Relaxed structures from a DFT study of these cases:
- atomic F on the Si-terminated hexagonal MoSi2(10-11) surface; 1.4 F atoms/nm²
- subsurface interstitial F under the Si-terminated hexagonal MoSi2(10-11) surface; 1.4 F atoms/nm²
- inward diffusion of F at the Si-terminated hexagonal MoSi2(10-11) surface; 1.4 F atoms/nm²
- outward diffusion of F at the Si-terminated hexagonal MoSi2(10-11) surface; 1.4 F atoms/nm²
- the transition state for diffusion of F into the Si-terminated hexagonal MoSi2(10-11) surface; 1.4 F atoms/nm²

They can include metastable forms, forms that only their symmetry keeps from distorting, and reference structures, such as a clean host or a free molecule. Many lattices were held, and may come from another functional. Learned potentials proposed many of the starting structures, and made any amorphous part.

A slab (1 F, 18 Mo and 40 Si atoms), relaxed in rev-vdW-DF2 with the first 18 atoms held:
59
Lattice="8.0505 0 0 -2.6412 8.8361 0 0 0 23.8" pbc="T T F"
Si 4.406 2.539 5.5
Si 6.859 3.272 5.518
Si 3.085 6.957 5.5
Si 5.538 7.69 5.518
Si 1.932 0.578 6.096
Si 0.611 4.996 6.096
Mo 4.406 0.114 6.648
Si 6.879 0.835 6.639
Mo 3.085 4.532 6.648
Si 5.559 5.253 6.639
Mo 0.622 2.592 7.217
Mo -0.699 7.01 7.217
Si 3.085 2.107 7.795
Mo 5.548 2.862 7.786
Si 1.764 6.525 7.795
Mo 4.228 7.28 7.786
Si 0.632 0.189 8.338
Si -0.689 4.607 8.338
Si 5.504 0.475 8.892
Si 1.748 4.173 8.87
Si 4.178 4.893 8.892
Si 0.428 8.594 8.868
Si 7.312 2.183 9.5
Si 5.985 6.594 9.495
Si 4.209 2.445 10.044
Si 2.891 6.86 10.043
Mo 1.729 1.717 10.074
Mo 0.41 6.142 10.077
Mo 5.984 4.216 10.609
Mo 4.662 8.626 10.628
Mo 4.182 0.049 11.184
Si 0.404 3.706 11.21
Mo 2.867 4.46 11.179
Si -0.938 8.121 11.196
Si 5.972 1.784 11.739
Si 4.649 6.209 11.756
Si 0.36 1.341 12.339
Si -0.97 5.767 12.343
Si 2.828 2.111 12.379
Si 1.502 6.512 12.369
Si 4.619 3.825 12.995
Si 3.298 8.251 13
Mo -0.98 3.322 13.376
Si 0.206 8.492 13.414
Si 1.482 4.063 13.519
Mo -2.294 7.731 13.454
Mo 3.283 5.786 14.033
Mo 4.645 1.386 14.07
Mo 1.473 1.668 14.547
Mo 0.129 6.076 14.552
Si 5.777 5.288 14.745
Si 7.129 0.953 14.806
Si 3.275 3.378 15.15
Si 1.936 7.777 15.179
Si 4.33 7.474 15.64
Si -0.772 8.219 15.637
Si 0.163 3.628 15.743
Si 5.868 3.072 15.763
F 4.85 7.195 17.169

A slab (1 F, 18 Mo and 40 Si atoms), relaxed in rev-vdW-DF2 with the first 18 atoms held:
59
Lattice="8.0505 0 0 -2.6412 8.8361 0 0 0 23.8" pbc="T T F"
Si 4.406 2.539 5.5
Si 6.859 3.272 5.518
Si 3.085 6.957 5.5
Si 5.538 7.69 5.518
Si 1.932 0.578 6.096
Si 0.611 4.996 6.096
Mo 4.406 0.114 6.648
Si 6.879 0.835 6.639
Mo 3.085 4.532 6.648
Si 5.559 5.253 6.639
Mo 0.622 2.592 7.217
Mo -0.699 7.01 7.217
Si 3.085 2.107 7.795
Mo 5.548 2.862 7.786
Si 1.764 6.525 7.795
Mo 4.228 7.28 7.786
Si 0.632 0.189 8.338
Si -0.689 4.607 8.338
Si 5.5 0.477 8.893
Si 1.748 4.174 8.87
Si 4.178 4.896 8.893
Si 0.428 8.592 8.872
Si 7.31 2.183 9.499
Si 5.988 6.601 9.501
Si 4.205 2.443 10.044
Si 2.889 6.858 10.047
Mo 1.729 1.718 10.074
Mo 0.409 6.138 10.073
Mo 5.978 4.213 10.608
Mo 4.659 8.626 10.613
Mo 4.181 0.041 11.19
Si 0.4 3.709 11.209
Mo 2.862 4.46 11.182
Si -0.921 8.124 11.216
Si 5.964 1.777 11.735
Si 4.647 6.204 11.758
Si 0.352 1.347 12.334
Si -0.965 5.768 12.327
Si 2.808 2.087 12.386
Si 1.504 6.515 12.379
Si 4.598 3.813 12.985
Si 3.291 8.242 13.019
Mo -0.99 3.322 13.374
Mo -2.29 7.753 13.405
Si 1.491 4.04 13.523
Si 0.16 8.473 13.524
Mo 4.627 1.37 14.059
Mo 3.305 5.793 14.057
Mo 1.444 1.689 14.549
Mo 0.122 6.038 14.552
Si 7.086 0.933 14.759
Si 5.747 5.232 14.752
Si 3.287 3.366 15.155
Si 1.911 7.779 15.16
Si 0.133 3.618 15.744
Si 5.836 3.02 15.778
Si 4.423 7.483 15.75
Si -1.317 7.493 15.87
F 1.702 0.233 16.445

A slab (1 F, 18 Mo and 40 Si atoms), relaxed in rev-vdW-DF2 with the first 18 atoms held:
59
Lattice="8.0505 0 0 -2.6412 8.8361 0 0 0 23.8" pbc="T T F"
Si 4.406 2.539 5.5
Si 6.859 3.272 5.518
Si 3.085 6.957 5.5
Si 5.538 7.69 5.518
Si 1.932 0.578 6.096
Si 0.611 4.996 6.096
Mo 4.406 0.114 6.648
Si 6.879 0.835 6.639
Mo 3.085 4.532 6.648
Si 5.559 5.253 6.639
Mo 0.622 2.592 7.217
Mo -0.699 7.01 7.217
Si 3.085 2.107 7.795
Mo 5.548 2.862 7.786
Si 1.764 6.525 7.795
Mo 4.228 7.28 7.786
Si 0.632 0.189 8.338
Si -0.689 4.607 8.338
Si 5.497 0.477 8.892
Si 1.759 4.177 8.868
Si 4.188 4.896 8.891
Si 0.426 8.592 8.875
Si 7.308 2.188 9.475
Si 5.996 6.603 9.5
Si 2.875 6.854 10.045
Mo 1.755 1.723 10.107
Si 4.214 2.438 10.053
Mo 0.413 6.143 10.066
Mo 5.989 4.19 10.6
Mo 4.652 8.604 10.595
Mo 4.185 0.029 11.174
Si 0.427 3.856 11.216
Mo 2.875 4.469 11.206
Si -0.912 8.118 11.245
Si 4.646 6.149 11.705
Si 5.85 1.792 11.827
Si 0.16 1.626 11.99
Si -0.945 5.729 12.327
Si 1.529 6.531 12.405
Si 2.818 2.136 12.488
Si 3.298 8.255 13.032
Si 4.612 3.85 13.084
Mo 5.747 7.543 13.331
F 0.376 0.734 13.448
Mo -0.97 3.373 13.438
Si 1.532 4.093 13.57
Si 0.223 8.464 13.565
Mo 4.657 1.383 14.075
Mo 3.345 5.838 14.113
Mo 0.144 6.095 14.557
Mo 1.539 1.864 14.818
Si 5.809 5.41 14.833
Si 1.953 7.814 15.208
Si 3.291 3.509 15.337
Si 7.043 1.352 15.445
Si 4.557 7.666 15.692
Si 0.198 3.771 15.789
Si -1.133 8.017 15.77
Si 5.698 3.181 15.875

A slab (1 F, 18 Mo and 40 Si atoms), relaxed in rev-vdW-DF2 with the first 18 atoms held:
59
Lattice="8.0505 0 0 -2.6412 8.8361 0 0 0 23.8" pbc="T T F"
Si 4.406 2.539 5.5
Si 6.859 3.272 5.518
Si 3.085 6.957 5.5
Si 5.538 7.69 5.518
Si 1.932 0.578 6.096
Si 0.611 4.996 6.096
Mo 4.406 0.114 6.648
Si 6.879 0.835 6.639
Mo 3.085 4.532 6.648
Si 5.559 5.253 6.639
Mo 0.622 2.592 7.217
Mo -0.699 7.01 7.217
Si 3.085 2.107 7.795
Mo 5.548 2.862 7.786
Si 1.764 6.525 7.795
Mo 4.228 7.28 7.786
Si 0.632 0.189 8.338
Si -0.689 4.607 8.338
Si 5.502 0.469 8.885
Si 1.753 4.188 8.878
Si 4.187 4.908 8.899
Si 0.432 8.581 8.885
Si -0.655 2.216 9.422
Si 5.997 6.601 9.503
Si 4.145 2.491 10.022
Mo 1.756 1.711 10.077
Mo 0.406 6.133 10.087
Si 2.887 6.87 10.069
Mo 5.989 4.19 10.641
Mo 4.688 8.64 10.595
Mo 4.172 0.022 11.226
Si 0.419 3.706 11.231
Mo 2.868 4.476 11.202
Si -0.928 8.115 11.23
Si 6.005 1.75 11.38
Si 4.644 6.209 11.763
Si 0.465 1.354 12.331
Si 2.872 2.099 12.389
Si -0.975 5.775 12.37
Si 1.487 6.482 12.417
Si 4.612 3.873 13.082
F 6.097 1.673 13.155
Si 3.184 8.147 13.161
Mo -0.849 3.443 13.429
Mo 5.679 7.771 13.406
Si 1.533 4.069 13.564
Si 0.088 8.397 13.575
Mo 3.326 5.772 14.136
Mo 4.339 1.27 14.271
Mo 1.454 1.653 14.589
Mo 0.098 6.057 14.604
Si 5.776 5.309 14.883
Si 3.244 3.4 15.264
Si 1.84 7.735 15.293
Si 7.256 0.909 15.425
Si 5.853 2.953 15.802
Si 0.178 3.645 15.798
Si 4.496 7.411 15.795
Si -1.184 8.009 15.767

A slab (1 F, 18 Mo and 40 Si atoms), relaxed in rev-vdW-DF2 with the first 18 atoms held:
59
Lattice="8.0505 0 0 -2.6412 8.8361 0 0 0 23.8" pbc="T T F"
Si 4.406 2.539 5.5
Si 6.859 3.272 5.518
Si 3.085 6.957 5.5
Si 5.538 7.69 5.518
Si 1.932 0.578 6.096
Si 0.611 4.996 6.096
Mo 4.406 0.114 6.648
Si 6.879 0.835 6.639
Mo 3.085 4.532 6.648
Si 5.559 5.253 6.639
Mo 0.622 2.592 7.217
Mo -0.699 7.01 7.217
Si 3.085 2.107 7.795
Mo 5.548 2.862 7.786
Si 1.764 6.525 7.795
Mo 4.228 7.28 7.786
Si 0.632 0.189 8.338
Si -0.689 4.607 8.338
Si 5.501 0.474 8.89
Si 1.74 4.175 8.887
Si 4.188 4.914 8.905
Si 0.42 8.584 8.886
Si 7.326 2.202 9.517
Si 6 6.617 9.526
Si 4.238 2.487 9.926
Mo 1.72 1.713 10.035
Si 2.88 6.843 10.047
Mo 0.413 6.144 10.102
Mo 6.017 4.221 10.641
Mo 4.623 8.603 10.587
Mo 4.195 0.047 11.204
Mo 2.885 4.464 11.191
Si 0.448 3.695 11.311
Si -0.917 8.18 11.284
Si 5.923 1.826 11.742
Si 4.639 6.216 11.773
Si 3.271 2.143 12.118
Si 0.139 1.277 12.292
Si -0.985 5.792 12.392
Si 1.465 6.534 12.43
F 1.811 1.897 13.072
Si 4.615 3.885 13.143
Si 3.253 8.24 13.065
Mo -2.328 7.809 13.429
Mo 7.058 3.315 13.464
Si 0.169 8.485 13.696
Si 1.373 4.188 13.785
Mo 3.268 5.809 14.09
Mo 4.667 1.389 14.161
Mo 0.073 6.124 14.643
Si 7.09 0.962 14.779
Si 5.738 5.392 14.942
Mo 1.38 1.673 15.061
Si 3.206 3.372 15.292
Si 1.963 7.792 15.278
Si 5.78 3.121 15.807
Si 4.44 7.424 15.785
Si 0.046 3.709 15.933
Si -1.282 7.989 15.928

A slab (1 F, 18 Mo and 40 Si atoms), relaxed in rev-vdW-DF2 with the first 18 atoms held:
59
Lattice="8.0505 0 0 -2.6412 8.8361 0 0 0 23.8" pbc="T T F"
Si 4.406 2.539 5.5
Si 6.859 3.272 5.518
Si 3.085 6.957 5.5
Si 5.538 7.69 5.518
Si 1.932 0.578 6.096
Si 0.611 4.996 6.096
Mo 4.406 0.114 6.648
Si 6.879 0.835 6.639
Mo 3.085 4.532 6.648
Si 5.559 5.253 6.639
Mo 0.622 2.592 7.217
Mo -0.699 7.01 7.217
Si 3.085 2.107 7.795
Mo 5.548 2.862 7.786
Si 1.764 6.525 7.795
Mo 4.228 7.28 7.786
Si 0.632 0.189 8.338
Si -0.689 4.607 8.338
Si 5.496 0.48 8.895
Si 1.75 4.173 8.874
Si 4.181 4.896 8.892
Si 0.426 8.593 8.873
Si 7.305 2.18 9.499
Si 5.991 6.601 9.5
Si 2.886 6.856 10.049
Mo 1.73 1.72 10.07
Si 4.208 2.445 10.053
Mo 0.412 6.137 10.07
Mo 5.979 4.21 10.611
Mo 4.655 8.627 10.601
Mo 4.184 0.052 11.194
Si 0.399 3.705 11.206
Mo 2.869 4.456 11.195
Si -0.916 8.129 11.21
Si 4.643 6.188 11.742
Si 5.964 1.786 11.757
Si 0.347 1.354 12.315
Si -0.965 5.767 12.313
Si 2.83 2.087 12.397
Si 1.485 6.516 12.385
Si 3.269 8.232 12.999
Si 4.62 3.833 13.077
Mo 7.054 3.327 13.391
Mo -2.311 7.747 13.35
Si 1.471 4.063 13.496
Si 0.168 8.496 13.543
Mo 4.653 1.39 14.126
Mo 3.304 5.784 14.061
Mo 1.424 1.636 14.531
Mo 0.116 6.069 14.532
Si 7.132 0.769 14.722
Si 5.781 5.431 14.794
Si 3.154 3.349 15.152
Si 1.919 7.787 15.18
Si 0.214 3.635 15.734
Si 6.047 2.773 15.812
Si 4.48 7.439 15.769
Si -1.197 8.007 15.751
F 5.441 4.582 16.388

A slab (1 F, 18 Mo and 40 Si atoms), relaxed in rev-vdW-DF2 with the first 18 atoms held:
59
Lattice="8.0505 0 0 -2.6412 8.8361 0 0 0 23.8" pbc="T T F"
Si 4.406 2.539 5.5
Si 6.859 3.272 5.518
Si 3.085 6.957 5.5
Si 5.538 7.69 5.518
Si 1.932 0.578 6.096
Si 0.611 4.996 6.096
Mo 4.406 0.114 6.648
Si 6.879 0.835 6.639
Mo 3.085 4.532 6.648
Si 5.559 5.253 6.639
Mo 0.622 2.592 7.217
Mo -0.699 7.01 7.217
Si 3.085 2.107 7.795
Mo 5.548 2.862 7.786
Si 1.764 6.525 7.795
Mo 4.228 7.28 7.786
Si 0.632 0.189 8.338
Si -0.689 4.607 8.338
Si 5.499 0.471 8.916
Si 1.741 4.17 8.886
Si 4.19 4.881 8.89
Si 0.423 8.603 8.866
Si 7.285 2.186 9.528
Si 6.006 6.592 9.505
Si 4.176 2.448 10.049
Si 2.907 6.796 9.954
Mo 1.685 1.747 10.062
Mo 0.426 6.131 10.095
Mo 5.966 4.208 10.634
Mo 4.746 8.616 10.597
Mo 4.028 0.1 11.153
Mo 2.858 4.478 11.214
Si -0.926 8.107 11.223
Si 0.388 3.692 11.254
Si 5.909 1.861 11.79
Si 4.69 6.183 11.79
F 3.145 8.149 12.045
Si 0.283 1.302 12.436
Si 2.766 2.109 12.395
Si -0.974 5.727 12.377
Si 1.412 6.406 12.458
Si 4.581 3.85 13.088
Mo -2.192 7.709 13.442
Mo -0.989 3.325 13.457
Si 0.225 8.482 13.506
Si 1.504 4.056 13.573
Si 3.547 8.36 13.811
Mo 4.598 1.409 14.103
Mo 3.31 5.805 14.17
Mo 1.465 1.662 14.599
Mo 0.114 6.053 14.613
Si 5.787 5.33 14.856
Si 3.239 3.392 15.246
Si 7.142 1.233 15.296
Si 1.756 7.823 15.322
Si 0.187 3.641 15.801
Si -1.101 8.091 15.758
Si 5.758 3.107 15.877
Si 4.63 7.514 15.914

A slab (1 F, 18 Mo and 40 Si atoms), relaxed in rev-vdW-DF2 with the first 18 atoms held:
59
Lattice="8.0505 0 0 -2.6412 8.8361 0 0 0 23.8" pbc="T T F"
Si 4.406 2.539 5.5
Si 6.859 3.272 5.518
Si 3.085 6.957 5.5
Si 5.538 7.69 5.518
Si 1.932 0.578 6.096
Si 0.611 4.996 6.096
Mo 4.406 0.114 6.648
Si 6.879 0.835 6.639
Mo 3.085 4.532 6.648
Si 5.559 5.253 6.639
Mo 0.622 2.592 7.217
Mo -0.699 7.01 7.217
Si 3.085 2.107 7.795
Mo 5.548 2.862 7.786
Si 1.764 6.525 7.795
Mo 4.228 7.28 7.786
Si 0.632 0.189 8.338
Si -0.689 4.607 8.338
Si 5.502 0.483 8.899
Si 1.751 4.18 8.871
Si 4.18 4.916 8.908
Si 0.422 8.6 8.874
Si 7.297 2.187 9.513
Si 5.978 6.619 9.558
Mo 0.392 6.135 9.899
Mo 1.732 1.739 10.087
Si 4.206 2.454 10.06
Si 2.841 6.875 10.093
Mo 5.946 4.186 10.627
Mo 4.645 8.642 10.63
Mo 4.183 0.034 11.224
Si 0.391 3.674 11.226
Mo 2.842 4.511 11.239
Si -0.953 8.277 11.241
Si 5.95 1.79 11.765
Si 4.627 6.251 11.757
F -0.055 6.084 11.897
Si 0.353 1.365 12.373
Si 2.816 2.128 12.429
Si 1.696 6.622 12.625
Si -1.47 5.55 12.934
Si 4.599 3.829 13.111
Si 3.353 8.349 13.128
Mo -0.97 3.259 13.429
Mo -2.309 7.786 13.484
Si 1.485 4.118 13.587
Si 0.181 8.454 13.582
Mo 4.622 1.399 14.131
Mo 3.4 5.806 14.189
Mo 1.466 1.67 14.585
Mo 0.162 6.088 14.809
Si 7.121 0.984 14.959
Si 3.242 3.396 15.24
Si 1.941 7.824 15.305
Si 5.775 5.542 15.407
Si 5.83 3.082 15.802
Si 0.156 3.573 15.806
Si -1.14 8.105 15.832
Si 4.471 7.56 15.903

A slab (1 F, 18 Mo and 40 Si atoms), relaxed in rev-vdW-DF2 with the first 18 atoms held:
59
Lattice="8.0505 0 0 -2.6412 8.8361 0 0 0 23.8" pbc="T T F"
Si 4.406 2.539 5.5
Si 6.859 3.272 5.518
Si 3.085 6.957 5.5
Si 5.538 7.69 5.518
Si 1.932 0.578 6.096
Si 0.611 4.996 6.096
Mo 4.406 0.114 6.648
Si 6.879 0.835 6.639
Mo 3.085 4.532 6.648
Si 5.559 5.253 6.639
Mo 0.622 2.592 7.217
Mo -0.699 7.01 7.217
Si 3.085 2.107 7.795
Mo 5.548 2.862 7.786
Si 1.764 6.525 7.795
Mo 4.228 7.28 7.786
Si 0.632 0.189 8.338
Si -0.689 4.607 8.338
Si 0.461 8.573 8.846
Si 5.51 0.486 8.896
Si 1.743 4.182 8.892
Si 4.159 4.863 8.906
Si 5.97 6.522 9.391
Si 7.263 2.215 9.522
Mo 1.615 1.839 9.982
Si 4.186 2.418 10.101
Mo 0.437 6.162 10.121
Si 2.932 6.854 10.079
Mo 5.976 4.223 10.638
Mo 4.679 8.643 10.603
Si 0.408 3.724 11.247
Mo 2.877 4.47 11.228
Mo 4.423 0.002 11.263
F 2.363 0.337 11.307
Si -1.207 7.699 11.255
Si 5.999 1.802 11.772
Si 4.636 6.189 11.802
Si 0.313 1.373 12.361
Si -0.921 5.653 12.48
Si 1.491 6.548 12.474
Si 2.911 2.292 12.562
Si 4.695 3.879 13.098
Si 3.334 8.239 13.117
Mo -0.956 3.303 13.446
Mo -2.282 7.711 13.462
Si 1.496 4.083 13.599
Si 0.204 8.425 13.783
Mo 4.657 1.366 14.141
Mo 3.341 5.78 14.124
Mo 1.476 1.629 14.557
Mo 0.163 6.035 14.662
Si 7.131 0.917 14.851
Si 5.802 5.344 14.951
Si 3.27 3.354 15.222
Si 2.011 7.744 15.299
Si 5.877 3.056 15.82
Si 0.193 3.552 15.821
Si 4.529 7.481 15.83
Si -1.166 7.997 15.882

A slab (1 F, 18 Mo and 40 Si atoms), relaxed in rev-vdW-DF2 with the first 18 atoms held:
59
Lattice="8.0505 0 0 -2.6412 8.8361 0 0 0 23.8" pbc="T T F"
Si 4.406 2.539 5.5
Si 6.859 3.272 5.518
Si 3.085 6.957 5.5
Si 5.538 7.69 5.518
Si 1.932 0.578 6.096
Si 0.611 4.996 6.096
Mo 4.406 0.114 6.648
Si 6.879 0.835 6.639
Mo 3.085 4.532 6.648
Si 5.559 5.253 6.639
Mo 0.622 2.592 7.217
Mo -0.699 7.01 7.217
Si 3.085 2.107 7.795
Mo 5.548 2.862 7.786
Si 1.764 6.525 7.795
Mo 4.228 7.28 7.786
Si 0.632 0.189 8.338
Si -0.689 4.607 8.338
Si 5.51 0.479 8.88
Si 1.749 4.174 8.866
Si 4.172 4.876 8.893
Si 0.434 8.588 8.88
Si 7.325 2.188 9.495
Si 5.965 6.556 9.46
Si 4.225 2.443 10.044
Mo 1.749 1.698 10.088
Mo 0.419 6.155 10.088
Si 2.915 6.857 10.051
Mo 5.99 4.22 10.625
Mo 4.666 8.63 10.64
Si -1.001 8.085 11.078
Mo 4.28 0.077 11.168
Si 0.404 3.691 11.223
Mo 2.869 4.453 11.176
Si 6.008 1.796 11.743
Si 4.668 6.207 11.787
Si 0.365 1.322 12.38
Si 2.821 2.1 12.422
Si -0.952 5.775 12.373
Si 1.542 6.427 12.374
F 0.038 8.433 12.514
Si 4.592 3.782 12.978
Si 3.276 8.271 13.023
Mo 7.038 3.332 13.41
Si 1.49 4.048 13.517
Mo 5.685 7.699 13.564
Mo 3.301 5.769 14.03
Mo 4.636 1.423 14.147
Mo 1.428 1.763 14.576
Mo 0.13 5.96 14.574
Si 5.686 5.242 14.747
Si 7.093 0.929 14.809
Si 1.95 7.671 15.038
Si -0.267 8.462 15.118
Si 3.269 3.438 15.174
Si 5.815 3.009 15.788
Si 0.141 3.596 15.767
Si 4.355 7.457 15.755
Si -1.493 6.857 16.376

A slab (1 F, 18 Mo and 40 Si atoms), relaxed in rev-vdW-DF2 with the first 18 atoms held:
59
Lattice="8.0505 0 0 -2.6412 8.8361 0 0 0 23.8" pbc="T T F"
Si 4.406 2.539 5.5
Si 6.859 3.272 5.518
Si 3.085 6.957 5.5
Si 5.538 7.69 5.518
Si 1.932 0.578 6.096
Si 0.611 4.996 6.096
Mo 4.406 0.114 6.648
Si 6.879 0.835 6.639
Mo 3.085 4.532 6.648
Si 5.559 5.253 6.639
Mo 0.622 2.592 7.217
Mo -0.699 7.01 7.217
Si 3.085 2.107 7.795
Mo 5.548 2.862 7.786
Si 1.764 6.525 7.795
Mo 4.228 7.28 7.786
Si 0.632 0.189 8.338
Si -0.689 4.607 8.338
Si 5.497 0.477 8.896
Si 1.747 4.175 8.874
Si 4.179 4.899 8.895
Si 0.429 8.591 8.875
Si 7.309 2.182 9.498
Si 5.99 6.603 9.502
Si 4.199 2.442 10.047
Mo 1.73 1.718 10.071
Mo 0.411 6.138 10.07
Si 2.883 6.861 10.053
Mo 5.977 4.206 10.606
Mo 4.661 8.627 10.607
Mo 4.187 0.041 11.195
Si 0.399 3.703 11.214
Mo 2.861 4.465 11.193
Si -0.913 8.131 11.219
Si 5.956 1.776 11.738
Si 4.638 6.195 11.741
Si 0.345 1.341 12.327
Si -0.976 5.763 12.313
Si 2.798 2.095 12.386
Si 1.489 6.509 12.397
Si 4.592 3.821 13.023
Si 3.279 8.244 13.043
Mo 7.049 3.307 13.371
Mo -2.311 7.732 13.363
Si 1.469 4.056 13.531
Si 0.173 8.46 13.586
Mo 4.608 1.398 14.034
Mo 3.297 5.798 14.108
Mo 1.423 1.636 14.543
Mo 0.088 6.043 14.513
Si 7.067 0.914 14.793
Si 5.767 5.331 14.756
Si 3.228 3.355 15.174
Si 1.878 7.707 15.31
Si 5.83 3.052 15.73
Si 4.555 7.466 15.709
Si -1.171 8 15.746
Si 0.146 3.617 15.751
F 1.827 8.185 16.884

A slab (1 F, 18 Mo and 40 Si atoms), relaxed in rev-vdW-DF2 with the first 18 atoms held:
59
Lattice="8.0505 0 0 -2.6412 8.8361 0 0 0 23.8" pbc="T T F"
Si 4.406 2.539 5.5
Si 6.859 3.272 5.518
Si 3.085 6.957 5.5
Si 5.538 7.69 5.518
Si 1.932 0.578 6.096
Si 0.611 4.996 6.096
Mo 4.406 0.114 6.648
Si 6.879 0.835 6.639
Mo 3.085 4.532 6.648
Si 5.559 5.253 6.639
Mo 0.622 2.592 7.217
Mo -0.699 7.01 7.217
Si 3.085 2.107 7.795
Mo 5.548 2.862 7.786
Si 1.764 6.525 7.795
Mo 4.228 7.28 7.786
Si 0.632 0.189 8.338
Si -0.689 4.607 8.338
Si 5.502 0.479 8.875
Si 1.745 4.178 8.869
Si 4.177 4.889 8.896
Si 0.434 8.586 8.882
Si 7.322 2.187 9.489
Si 5.99 6.596 9.495
Si 4.211 2.435 10.038
Si 2.892 6.861 10.043
Mo 1.734 1.702 10.103
Mo 0.413 6.149 10.085
Mo 5.988 4.222 10.634
Mo 4.641 8.626 10.61
Mo 4.231 0.048 11.174
Si 0.385 3.69 11.234
Mo 2.85 4.46 11.17
Si -1.001 8.106 11.196
Si 6.002 1.783 11.693
Si 4.663 6.202 11.77
Si 0.394 1.283 12.383
Si 2.761 2.193 12.397
Si -0.971 5.817 12.396
Si 1.507 6.39 12.368
Si 4.61 3.823 13.006
Si 3.324 8.182 12.974
F 0.647 8.622 13.069
Mo 7.02 3.268 13.402
Mo 5.714 7.773 13.492
Si 1.476 4.057 13.564
Mo 4.534 1.321 13.983
Mo 3.294 5.77 14.014
Si 6.967 0.989 14.574
Mo 1.455 1.759 14.617
Mo 0.145 5.969 14.575
Si 5.791 5.25 14.877
Si 3.31 3.387 15.203
Si 2.048 7.663 15.231
Si -0.368 8.316 15.169
Si 5.737 2.967 15.803
Si 0.08 3.665 15.754
Si 4.436 7.029 15.88
Si 0.207 0.122 16.334

A slab (1 F, 18 Mo and 40 Si atoms), relaxed in rev-vdW-DF2 with the first 18 atoms held:
59
Lattice="8.0505 0 0 -2.6412 8.8361 0 0 0 23.8" pbc="T T F"
Si 4.406 2.539 5.5
Si 6.859 3.272 5.518
Si 3.085 6.957 5.5
Si 5.538 7.69 5.518
Si 1.932 0.578 6.096
Si 0.611 4.996 6.096
Mo 4.406 0.114 6.648
Si 6.879 0.835 6.639
Mo 3.085 4.532 6.648
Si 5.559 5.253 6.639
Mo 0.622 2.592 7.217
Mo -0.699 7.01 7.217
Si 3.085 2.107 7.795
Mo 5.548 2.862 7.786
Si 1.764 6.525 7.795
Mo 4.228 7.28 7.786
Si 0.632 0.189 8.338
Si -0.689 4.607 8.338
Si 5.486 0.466 8.9
Si 1.745 4.175 8.862
Si 4.183 4.907 8.896
Si 0.404 8.59 8.873
Si 7.301 2.178 9.498
Si 5.999 6.637 9.547
Si 4.184 2.453 10.038
Si 2.876 6.845 10.046
Mo 1.713 1.722 10.072
Mo 0.4 6.123 10.073
Mo 5.965 4.216 10.628
Mo 4.661 8.615 10.623
Mo 4.178 0.053 11.115
Si 0.378 3.701 11.213
Mo 2.835 4.438 11.155
Si -0.878 8.144 11.4
Si 5.958 1.778 11.706
Si 4.615 6.199 11.766
Si 0.375 1.303 12.362
Si 2.792 1.937 12.42
Si -1.028 5.795 12.366
Si 1.356 6.606 12.411
Si 3.235 8.23 12.923
Si 4.562 3.791 12.96
Mo 7.037 3.283 13.376
Si 1.457 4.011 13.476
Mo 5.651 7.759 13.492
Mo 4.647 1.414 14.017
Mo 3.21 5.756 13.954
Si 6.997 0.972 14.533
Mo 0.066 5.975 14.535
Mo 1.438 1.721 14.623
Si 5.695 5.288 14.862
Si 1.766 7.779 14.858
Si 3.261 3.414 15.106
Si -0.759 7.975 15.589
Si 0.116 3.659 15.721
Si 5.778 3.047 15.751
Si 4.107 6.988 15.828
F 2.641 0.563 16.305
Si 7.929 0.014 16.466

A slab (1 F, 18 Mo and 40 Si atoms), relaxed in rev-vdW-DF2 with the first 18 atoms held:
59
Lattice="8.0505 0 0 -2.6412 8.8361 0 0 0 23.8" pbc="T T F"
Si 4.406 2.539 5.5
Si 6.859 3.272 5.518
Si 3.085 6.957 5.5
Si 5.538 7.69 5.518
Si 1.932 0.578 6.096
Si 0.611 4.996 6.096
Mo 4.406 0.114 6.648
Si 6.879 0.835 6.639
Mo 3.085 4.532 6.648
Si 5.559 5.253 6.639
Mo 0.622 2.592 7.217
Mo -0.699 7.01 7.217
Si 3.085 2.107 7.795
Mo 5.548 2.862 7.786
Si 1.764 6.525 7.795
Mo 4.228 7.28 7.786
Si 0.632 0.189 8.338
Si -0.689 4.607 8.338
Si 5.501 0.488 8.901
Si 1.749 4.166 8.858
Si 4.185 4.881 8.876
Si 0.431 8.598 8.88
Si 7.33 2.193 9.517
Si 6.011 6.61 9.468
Si 2.876 6.862 10.02
Mo 1.734 1.709 10.104
Si 4.212 2.46 10.053
Mo 0.411 6.145 10.07
Mo 6.026 4.211 10.584
Mo 4.648 8.633 10.634
Mo 2.896 4.42 11.092
Mo 4.176 0.068 11.216
Si -0.954 8.153 11.236
Si 0.432 3.729 11.283
Si 4.777 6.216 11.607
Si 5.944 1.822 11.752
Si 0.321 1.36 12.388
Si 2.795 2.16 12.428
Si -1.062 5.663 12.422
Si 1.074 6.754 12.38
F 2.624 5.964 12.643
Si 3.326 8.381 13.061
Si 4.532 3.896 13.163
Mo 7.009 3.326 13.425
Mo 5.695 7.701 13.447
Si 0.096 8.566 13.683
Si 1.413 4.042 13.797
Mo 4.594 1.395 14.114
Mo 1.385 1.665 14.62
Mo 0.114 6.096 14.613
Mo 3.425 5.738 14.683
Si 5.836 5.376 14.833
Si 7.073 0.856 14.907
Si 1.948 7.81 15.166
Si 3.236 3.271 15.352
Si 5.8 2.902 15.779
Si -1.149 8.084 15.838
Si 0.035 3.662 15.885
Si 4.585 7.543 15.971
